DFT results

| crystal | space group | functional | colour parameter L* | a* | yellowness (b*) | C* |
|---|---|---|---|---|---|---|
| monoclinic Cu$_{6}$AuZn$_{2}$ | C2/m | r2SCAN meta-GGA | 89 | 5 | 23 | 24 |
| orthorhombic Pt$_{2}$Cu$_{3}$Zn$_{3}$ | Pmmm | r2SCAN meta-GGA | 82 | 3 | 10 | 10 |
| trigonal Sr$_{3}$Rh$_{2}$Pd$_{2}$As$_{4}$ | P-3m1 | r2SCAN meta-GGA | 76 | -5 | 7 | 9 |
| cubic SrMg | Pm-3m | r2SCAN meta-GGA | 82 | -7 | 2 | 7 |
| tetragonal Ta$_{5}$VRh$_{2}$ | P-4m2 | r2SCAN meta-GGA | 85 | -3 | 1 | 3 |
| cubic Rb$_{4}$NaMg$_{3}$F$_{12}$ | Im-3m | r2SCAN meta-GGA | 17 | -1 | -3 | 4 |
| rhombohedral Y$_{8}$CP$_{3}$Se$_{3}$ | R-3m | r2SCAN meta-GGA | 54 | -3 | -9 | 9 |
| Ca2Pt4SnGe3 | P-4m2 | r2SCAN meta-GGA | 82 | -1 | 15 | 15 |
| tetragonal Sr$_{2}$ZnBiN | P4/mmm | r2SCAN meta-GGA | 65 | 2 | -5 | 6 |
| Sr2RuPt3Ge4 | P-4m2 | r2SCAN meta-GGA | 81 | -2 | 11 | 12 |
| tetragonal Ru$_{2}$AlSi | P4/mmm | r2SCAN meta-GGA | 62 | -5 | -11 | 12 |
| PdCuZnIn | F-43m | r2SCAN meta-GGA | 72 | 30 | 0.00 | 30 |